{"compound": "tetragonal Li₂MgCl₄(102) surface", "space_group": "P4₁22, tetragonal", "method": "r2SCAN+rVV10", "γ_surf [J/m2]": 0.41}
{"compound": "tetragonal V₈GaSi₇As₈", "space_group": "P-4m2, tetragonal", "method": "DFT-r2SCAN", "mass per unit volume [g/cc]": 6.14, "E_compound − E_competing phases [meV atom⁻¹]": 65, "cohesive energy [eV atom⁻¹]": 4.42, "D(E_F) [per eV per atom]": 0.29}
{"compound": "cubic MnRh₃IrGa₃", "space_group": "Fd-3m, cubic", "method": "DFT-r2SCAN", "enthalpy of formation [eV atom⁻¹]": -0.68}
{"compound": "Cd2Si3Se8", "space_group": "P-4", "system": "Al on Si's site", "method": "the study of a defect (r2SCAN, against HSE06's band edges, with one trapped carrier's self-interaction removed)", "mid-gap defect formation energy in the most favourable chemical-potential limit [eV]": 0.00}
{"compound": "orthorhombic ErNiSi", "space_group": "Pnma, orthorhombic", "method": "a learned potential, on slabs that it relaxed and DFT didn't", "average surface energy of the equilibrium crystal shape from slabs relaxed with a machine-learned potential rather than DFT [J/m2]": 1.69, "relative area of the predominant {hkl} family on the equilibrium crystal shape (ECS), from MLIP-optimized slabs without DFT reoptimization [%]": 40, "flatness of the Wulff construction from slabs optimized with a machine-learned interatomic potential and not with DFT": 1.08, "equilibrium morphology elongation (slabs optimised with an ML potential, not with DFT)": 1.19, "equilibrium morphology sphericity (slabs optimised by ML potential, not by DFT)": 0.93}
{"compound": "orthorhombic stannous sulfate", "space_group": "Pnma, orthorhombic", "method": "r2SCAN+rVV10", "enthalpy of formation [eV atom⁻¹]": -1.52, "experiment": "formation enthalpy = -887 kJ/mol (298.15 K)"}
{"compound": "Heusler Ni₂ZnGe(110) surface", "system": "slab: large", "method": "RPBE", "remark": "relaxed again to a volume 8% larger than its try's", "C adsorption energy (RPBE) [eV]": 2.99, "RPBE E_ad(CH₃) [eV]": 1.25, "C adsorption energy minus CH₃ adsorption energy (RPBE) [eV]": 1.74}
{"compound": "δ-Pd₂Al₃(11-20) surface", "space_group": "P-3m1, trigonal", "method": "DFT-r2SCAN", "workfunction [eV]": 4.77}
{"compound": "monoclinic Be₂GaPN₄", "space_group": "Pc, monoclinic", "method": "DFT-r2SCAN", "mass per unit volume [g/cc]": 4.21, "E_compound − E_competing phases [meV atom⁻¹]": 8, "cohesive energy [eV atom⁻¹]": 5.16}
{"compound": "trigonal Cu₂SiSe₃", "space_group": "P3₁, trigonal", "method": "DFT-HSE06", "atomic volume [Å³/atom]": 21.0}
{"compound": "Li2Ag2Zn2GeSiO8", "space_group": "P-4", "method": "DFT-HSE06", "atomic volume [Å³/atom]": 11.9}
{"compound": "rhombohedral Ti₂FeCo₃", "space_group": "R-3m, rhombohedral", "method": "DFT-r2SCAN", "mass per unit volume [g/cc]": 7.15, "E_compound − E_competing phases [meV atom⁻¹]": 109, "cohesive energy [eV atom⁻¹]": 4.94, "D(E_F) [per eV per atom]": 0.94}